## tetragonal AgPbOBr in P4/nmm, #129
HSE06 results
calculated direct gap E_g,dir: 1.179 eV